- a-CaMgSi<sub>2</sub>O<sub>6</sub>, reaction Mg-O + NH3 → Mg-NH2 + H-O of one molecule with one Mg-O bond, at one 1.97 Å Mg–O bond chosen for a low-energy product, with the attacked Mg bonded to 4 O and the leaving O bonded to 1 Si and 2 Mg at 112° and 125° to the bond: transition-state theory on r2SCAN+rVV10 (remark: not checked against measurements; a learned potential made the glass; other bonds change too; includes the molecule's move from another atom, where it may react more easily; the attacked bond doesn't fully break; no tunnelling or back reaction) log10 of the attempt frequency in s⁻¹ at 25 °C, including the zero-point energy factor 14.1, log10 of the attempt frequency in s⁻¹ at 400 °C, including the zero-point energy factor 13.7, log10 of the attempt frequency in s⁻¹ at 900 °C, including the zero-point energy factor 13.6
- amorphous SiOCN with 11% H (modelled as Si40O40N18C10H14), reaction Si-O + H2S → Si-SH + H-O of one molecule with one Si-O bond, at one 1.63 Å bond picked for a low transition state, with the attacked Si bonded to 4 O, and the leaving O to 2 Si at an angle of 156° to the bond: transition-state theory on r2SCAN+rVV10 (remark: not checked against measurements; the glass is a bond-switching model; no tunnelling or back reaction) log10 of the attempt frequency in s⁻¹ at 900 °C, including the zero-point energy factor 10.2
- hydrogenated a-Si containing 10 atomic percent hydrogen (represented by H<sub>12</sub>Si<sub>108</sub>), reaction Si-H + NH3 → Si-NH2 + H2 of one molecule with one Si-H bond, attack on Si at one representative 1.5 Å bond, its nearest-neighbour distances being 1.50 Å to H and 2.35, 2.36 and 2.36 Å to Si, with the outgoing H attached to 1 Si: transition-state theory on r2SCAN+rVV10 (remark: not checked against measurements; a learned potential made the glass; the highest of 2 saddles; no tunnelling or back reaction) log10 of the attempt frequency in s⁻¹ at 25 °C, including the zero-point energy factor 15.4, log10 of the reaction rate constant k in s⁻¹ at 400 °C, starting from the molecular precursor state beside the bond 11.3, log10 of the attempt frequency in s⁻¹ at 400 °C, including the zero-point energy factor 14.0, log10 of the reaction rate constant k in s⁻¹ at 900 °C, starting from the molecular precursor state beside the bond 12.1, log10 of the attempt frequency in s⁻¹ at 900 °C, including the zero-point energy factor 13.6